Crystal & Case & Theory & Remark & Bond length Cl-Zr [Å] & Height above the adsorbate-free surface's top heavy atom [Å] \\
\hline
α-cristobalite SiO2(101) with 4.9 single silanols per nm² & Cl atom (in Cl2HOZr; bonded to Zr; one of 2 alike) of the adsorbed product of the step O-ZrCl3* + H2O → O-ZrCl2(OH)* + HCl (earlier: ZrCl4 binds at O-H and loses Cl as HCl), coverage 0.61 per nm² & r2SCAN+rVV10 & the product may have lower forms & 2.36 & 2.9 \\
Si(100)-(2×1), with one F on each dimer atom & Cl atom (in Cl3Zr; bonded to Zr; one of 3 alike) of reacted ZrCl4 (split into Cl3FZr (with F from the slab, on F) and Cl (on Si)), coverage 0.85 per nm² & r2SCAN+rVV10 & other products may be lower & 2.33 & 2.6 \\